Computed values

a single Co adatom on Cu(111) with Mg in a quarter of its top layer by r²SCAN+rVV10 (remark: the added element's arrangement is assumed) -> distance to the nearest Cu atom (at its lowest site) 2.37 Å, height above the clean surface's outermost atom (at its lowest site) 1.13 Å, Bader charge (at its lowest site) -0.19 e, magnitude of its Hirshfeld spin moment (at its lowest site) 2.04 μB